DFT results

Within DFT-LDA, ScGe2SbSe5 (P3m1) is found to have a harmonic average of the effective mass of holes over crystal directions of 0.619 m_e.
Within GGA-PBEsol, Ga5AlP6 (No. 8) ((001) plane strained biaxially by +4.5%, remaining dimensions unchanged) is found to have a harmonic average of the effective mass of holes over crystal directions of 0.236 m_e, a ΔE vs. the undeformed cell of 45.38 meV per atom and an average in-plane normal stress (+ tensile, − compressive) of 7.417 GPa.
Cs2Tl2Br3Cl3 (No. 42) (-0.8% axial strain in the [010] direction) was studied in GGA-PBEsol (remark: doubtful: the gap is so narrow that the bands may be inverted), where its harmonic average of the effective mass of holes over crystal directions equals 0.464 m_e.
cubic barium metastannate was studied in GGA-PBEsol (remark: doubtful), where its harmonic average of the effective mass of holes over crystal directions equals 0.965 m_e.
HfZr3S8 (P1) was studied in GGA-PBE, where its harmonic average of the effective mass of holes over crystal directions equals 0.483 m_e.
Within GGA-PBEsol, In3BP4 (P-43m) (at 0.5 GPa) (remark: doubtful) is found to have a harmonic average of the effective mass of holes over crystal directions of 0.463 m_e.
Within LAK, Al4HfTiO10 (No. 38) (biaxially strained by +2.4% in the (001) plane) is found to have a harmonic average of the effective mass of holes over crystal directions of 1.181 m_e.
MoSeTe (Pmmn) was studied in rev-vdW-DF2, where its harmonic average of the effective mass of holes over crystal directions equals 1.478 m_e, its highest Γ-point phonon frequency of the simulation cell equals 312.9 cm⁻¹ and its energy relative to the ordered Pm structure equals -8.685 meV per atom.
Mg2CdCaSe4 (No. 8) was studied in r²SCAN (remark: doubtful), where its harmonic average of the effective mass of holes over crystal directions equals 1.540 m_e.
Within DFT-LDA, Li2TaNbO6 (No. 5) (biaxially strained by +1% in the (100) plane) is found to have a harmonic average of the effective mass of holes over crystal directions of 1.462 m_e.
Within GGA-PBE, K3TaNb2O9 (Cm) (-2% biaxial strain in the (100) plane) (remark: doubtful) is found to have a harmonic average of the effective mass of holes over crystal directions of 1.516 m_e.
Within GLLB-SC, CdZnTe2 (Cm) (-3% biaxial strain in the (001) plane) is found to have a harmonic average of the effective mass of holes over crystal directions of 0.271 m_e.
Within PBE+D3+SOC, CsCu3S2 (No. 164) (-1.5% axial strain in the [1-100] direction) is found to have a harmonic average of the effective mass of holes over crystal directions of 0.724 m_e.
Na3AgS2 (No. 72) (biaxially strained by +0.5% in the (001) plane) was studied in GGA-PBEsol, where its harmonic average of the effective mass of holes over crystal directions equals 1.238 m_e, its ΔE vs. the undeformed cell equals 0.115 meV per atom and its average in-plane normal stress (+ tensile, − compressive) equals 0.263 GPa.
Sc2InGaO6 (No. 146) (-1% axial strain in the [0001] direction) was studied in GGA-PBE (remark: doubtful), where its harmonic average of the effective mass of holes over crystal directions equals 1.458 m_e.
CsBSe3 (P21/c) (-2% uniaxial strain along [010]) was studied in GGA-PBEsol (remark: doubtful), where its harmonic average of the effective mass of holes over crystal directions equals 1.000 m_e.
MgGeO2 (Cm) was studied in rev-vdW-DF2, where its harmonic average of the effective mass of holes over crystal directions equals 1.810 m_e.
GeSi9 (No. 82) was studied in GFN1-xTB (tight binding), where its harmonic average of the effective mass of holes over crystal directions equals 0.281 m_e, its shear modulus (VRH average) equals 45.46 GPa, its Young's modulus (Voigt–Reuss–Hill average) equals 115.2 GPa, its elastic constant C11 equals 134.8 GPa and its elastic constant C12 equals 52.05 GPa.
Within GGA-PBEsol, TiGeSi2O8 (No. 156) is found to have a harmonic average of the effective mass of holes over crystal directions of 1.912 m_e.
Within PBE+D3, In3Ga4AlN8 (No. 6) is found to have a harmonic average of the effective mass of holes over crystal directions of 0.225 m_e.
BaSnO2 (No. 99) was studied in r²SCAN+rVV10, where its harmonic average of the effective mass of holes over crystal directions equals 0.712 m_e, its shear modulus (VRH average) equals 30.57 GPa, its Young's modulus (Voigt–Reuss–Hill average) equals 78.74 GPa, its elastic constant C11 equals 112.6 GPa and its elastic constant C12 equals 91.24 GPa.
TiSi3Ge4 (P-43m) was studied in GGA-PBE, where its harmonic average of the effective mass of holes over crystal directions equals 3.243 m_e, its shear modulus (VRH average) equals 23.50 GPa, its Young's modulus (Voigt–Reuss–Hill average) equals 63.10 GPa, its elastic constant C11 equals 93.80 GPa and its elastic constant C12 equals 53.21 GPa.
Pb2TiSnO6 (P4mm) was studied in GGA-PBEsol, where its harmonic average of the effective mass of holes over crystal directions equals 0.656 m_e.
ScAl3N4 (No. 156) (under 4 GPa pressure) was studied in TPSS, where its harmonic average of the effective mass of holes over crystal directions equals 1.342 m_e.
Zr3GeO8 (No. 215) was studied in GGA-PBEsol (remark: doubtful), where its harmonic average of the effective mass of holes over crystal directions equals 2.728 m_e.
PbGe4Se3Te2 (No. 160) ((0001) plane strained biaxially by +2.4%, remaining dimensions unchanged) was studied in optB88-vdW, where its harmonic average of the effective mass of holes over crystal directions equals 0.474 m_e, its ΔE vs. the undeformed cell equals 9.675 meV per atom and its average in-plane normal stress (+ tensile, − compressive) equals 2.199 GPa.
A freestanding sheet of W2MoS3Se3 was studied in GLLB-SC, where its harmonic average of the effective mass of holes over crystal directions equals 0.481 m_e.
ZrMoO5 (No. 6) (biaxially strained by -2% in the (010) plane) was studied in GGA-PBE, where its harmonic average of the effective mass of holes over crystal directions equals 1.891 m_e.
Ca2H3PO6 (No. 189) (+3.6% axial strain in the [0001] direction) was studied in DFT-LDA (remark: doubtful), where its harmonic average of the effective mass of holes over crystal directions equals 3.955 m_e.
Within DFT-LDA, ZnPbS2 (Pmmn) (remark: doubtful: the gap is so narrow that the bands may be inverted) is found to have a harmonic average of the effective mass of holes over crystal directions of 0.291 m_e.
Within GGA-PBE, Cd3SnS2Se2 (No. 156) (remark: doubtful) is found to have a harmonic average of the effective mass of holes over crystal directions of 1.401 m_e.
Within GGA-PBEsol, Sc4AlBN6 (No. 156) is found to have a harmonic average of the effective mass of holes over crystal directions of 4.915 m_e.